## Ti2CSi MAX phase
r2SCAN results
remark: without LO-TO splitting
top optical phonon: 631 cm⁻¹

## cubic Sc6Ga2O (space group Fm-3m)
r2SCAN results
volume: 18.5 Å³ per atom

## monoclinic ordered Mg0.25Zn0.75S (space group Pm)
r2SCAN+D3(BJ)-ATM results
lowest optical phonon at the zone centre (negative if imaginary): 68.23 cm⁻¹
mean electronic relative permittivity: 4.946
long-wavelength refractive index (mean over directions): 2.224

## rhombohedral NiO (space group R-3m), -1.5% uniaxial deformation along [11-20]
PBEsol results
net moment: 0.00 μB per atom